First-principles data

* WV2C2Si (P63/mmc): WC cell volume per atom 11.0 Å³ per atom
* Ba2SrCaS4 (Cmmm): PBEsol softest optical mode frequency at q = 0 (negative if unstable) 71.84 cm^-1, mean high-frequency relative permittivity 5.034, orientationally averaged refractive index in the long-wavelength limit 2.244